First-principles data

formula & symmetry & system & method & remark & result \\
\hline
reaction Al(Me-amd)Cl2* → AlCl2* + Me-amd* on Al/Cu-terminated θ-CuAl2(101) & - & Me-amd: N,N'-dimethylacetamidinate & rev-vdW-DF2 & - & r(Al···N) of the scissile bond in the transition structure 2.65 Å; ν‡ (magnitude of the imaginary frequency, fixed slab) 107 1/cm; Q_ads^TS (Bader, net) -0.56 e; ZPVE correction to the forward barrier height -0.02 eV \\
α-cristobalite SiO2(101) slab bearing 4.9 single silanols (≡Si-OH) per square nanometer of surface & - & band of the Si-O stretch of OH bonded to Si (mixed with the bend of OH bonded to Si; motion of the slab's own bonds; the lower in wavenumber of 2 such; 2 modes per cell) at the reacting site before the step O-H* + Ir(MeCp)(chd) → O-Ir(chd)* + MeCpH (chd = 1,3-cyclohexadiene), 1.6 nm² cell & PBEsol & such values missed their lab check in r2SCAN+rVV10 & harmonic band position averaged over modes with intensities as weights 891 1/cm \\
a shorted capacitor of wurtzite AlN (0001) between Pt(111) electrodes & - & 8 cation planes thick, fcc Pt strained to fit the film, single domain, with 1/3 F added for each outermost cation at its top interface, at the top electrode & RPBE on r2SCAN+rVV10 geometries & the same calculation in r2SCAN+rVV10 missed its lab check; an electrode reconstructed; an interface reacted; includes any change in the interface's bonding & Δφ_Bn on switching P from pointing toward the electrode to pointing away from it 0.17 eV \\
AlCl3 on Al/Co-terminated CoAl(110) with 6.6 preadsorbed CO per nm² & - & 0.91 nm² cell & r2SCAN+rVV10//rev-vdW-DF2 & the same calculation in rev-vdW-DF2 missed its lab check on clean surfaces; the layer rearranges into a higher form than its reference, and a lower one may exist; an adsorbed state may be short-lived; it may split as it lands; the slab's lower magnetic state isn't used & ΔE_ads relative to the clean surface (positive = weaker adsorption) 0.39 eV \\
formation of adsorbed CH4 from Ti(CH3)* and H*, leaving Ti*, on Si/Ti-terminated Ti5Si3(0001) & - & - & harmonic transition-state theory on optB88-vdW//rev-vdW-DF2 & the same calculation in rev-vdW-DF2 missed its lab check on barriers; the program warned about an electronic state; the saddle is only one stage's, and another may be higher; DFT didn't follow the whole path & log10 of the forward rate coefficient in s⁻¹ per surface site at 200 °C, for unit coverages of the reactants -4.5; log10 of the forward rate coefficient in s⁻¹ per surface site at 300 °C, for unit coverages of the reactants -1.4; log10 of the forward rate coefficient in s⁻¹ per surface site at 400 °C, for unit coverages of the reactants 0.8; log10(k_rev/s⁻¹) at 300 °C, per site at unit coverages 9.5 \\
InGaZnO4 (amorphous, low density, 4.75 g/cm³) & - & O atom (of those within 4 Å) whose 1s level changes most at an O vacancy holding two H (charge 0) & LAK ΔSCF on r2SCAN geometries & not checked against measurements; a learned potential made the glass; some sites include a lasting rearrangement of the glass & mean O 1s core-level binding-energy shift over 10 sites (relative to the O mean in the defect-free film) -0.11 eV; O 1s binding energy minus its mean over O atoms in the defect-free film, lowest of 10 sites -0.86 eV; O 1s BE shift vs. the defect-free film's O mean (highest of 10 sites) 0.60 eV; 1σ spread of the O 1s core-level binding-energy shift over 10 sites 0.42 eV \\
HfZrO4 & Pc & Sc on Hf's site next to W on Hf's site, polar orthorhombic phase, Hf and Zr in alternate (001) planes, charge 0, spin 1/2, about C1 symmetry, nucleus: O with 1 W at 1.94 Å, 1 Hf at 2.23 Å and 1 Zr at 2.23 Å, 1.94 Å from the atom with the most spin & HSE06 & - & ¹⁷O HFC principal value A_ii (lowest in magnitude) 7.99 MHz; ¹⁷O A-tensor eigenvalue of intermediate magnitude 10.3 MHz; principal component of A(¹⁷O) with the largest absolute value -18.2 MHz; core spin-polarisation contribution to A_iso(¹⁷O) 4.90 MHz \\
ZnO (zinc oxide) & - & Rh-on-Zn substitution (RhZn), charge 0, spin 3/2, about C3v symmetry, nucleus: O with 3 Zn at 1.96 Å and 1 Rh at 2.12 Å, 2.12 Å from the atom with the most spin, mean of 3 alike & HSE06 & - & ¹⁷O HFC principal value A_ii (lowest in magnitude) -15.2 MHz; ¹⁷O A-tensor eigenvalue of intermediate magnitude -16.2 MHz; principal component of A(¹⁷O) with the largest absolute value -29.5 MHz; core spin-polarisation contribution to A_iso(¹⁷O) 6.13 MHz \\
corundum (alumina) & - & Re-on-Al substitution (ReAl), charge +2, spin 1, about C1 symmetry, nucleus: Al with 6 O at 1.84 to 1.96 Å, 3.33 Å from the atom with the most spin, the higher in axial coupling's size of 2 such & HSE06 & the isotropic part lacks core polarization & aluminum-27 A-tensor principal value closest to zero 7.68 MHz; intermediate-magnitude principal value of the ²⁷Al hyperfine tensor 7.88 MHz; principal ²⁷Al hyperfine coupling of largest magnitude 11.1 MHz \\
clean Ge(100)-p(2×2) with buckled dimers & - & N atom (bonded to N and C, and to Ge of the surface) of intact adsorbed benzotriazole, coverage 0.78 per nm² & r2SCAN+rVV10 & - & bonded N–N distance 1.30 Å; d(N–C) 1.37 Å; interatomic distance of the N-Ge bond (adsorbate to substrate) 2.05 Å; vertical distance above the highest heavy atom of the adsorbate-free surface 1.1 Å \\
monoclinic ZrO2(-111) with a hydroxylated surface: terminal OH 2.3 nm⁻², bridging OH 2.3 nm⁻², H2O 2.3 nm⁻² & - & reaction O-H* + Sn(NMe2)4 → O-Sn(NMe2)3* + HNMe2 (first ligand exchange), 1.33 nm² cell & RPBE//r2SCAN+rVV10 & r2SCAN+rVV10 missed its lab check on barriers; a barrierless path may exist; a lower path may exist & barrier height referenced to the adsorbed state 0.12 eV; ΔE‡ measured from the infinitely separated reactants 0.98 eV; E_b,rev referenced to the adsorbed products 0.17 eV \\
MgZnO2 & Pmc21 & Ba on Zn's site, an ordered alloy & DD-RSH-CAM & - & Ba–O nearest-neighbour bond length for charge +1 2.37 Å; Ba off-site displacement, q = +1 0.16 Å; Ba–O nearest-neighbour bond length for charge 0 2.41 Å; Ba off-site displacement, q = 0 0.04 Å \\
C-type scandium oxide & - & Gd-on-Sc substitution (GdSc), on the 24d site with 6 O neighbours at a mean 2.12 Å, with the pure elements as reservoirs & r2SCAN with HSE06 band edges & the guest's 4f shell is frozen; not checked against measurements & defect formation energy E^f for a mid-gap Fermi level 0.85 eV; equilibrium charge state for a mid-gap Fermi level 0.00 e \\
the reaction HCHO* → HCO* + H* on Ru(0001) precovered with 1.3 PhEt per nm² & - & 1.59 nm² cell, PhEt: ethylbenzene & optB88-vdW//rev-vdW-DF2 & the same calculation in rev-vdW-DF2 missed its lab check on clean surfaces' barriers & energy barrier for the surface reaction from the adsorbed initial state 0.11 eV \\
m-hafnium oxide & - & pair made of a La-on-Hf substitution and the Cu interstitial (La_Hf–Cu_i), charge -2, atom: Cu with 3 O at 1.94 to 2.44 Å and 4 Hf at 2.56 to 2.80 Å, part of the defect & r2SCAN & - & ground-state Bader charge of Cu -0.05 e \\
SF6 on fluorinated cubic bixbyite In2O3(111) with F_br at 3.4 nm⁻² & - & coverage 0.56 per nm², intact & RPBE-D3//r2SCAN+rVV10 & not checked against measurements & adsorption energy E_ads (negative = exothermic) -0.27 eV \\